[DFT (r2SCAN)] HfPd2Pt (space group Cmcm): L* = 79, a* value = -2, CIELAB b* = -4, CIELAB chroma = 4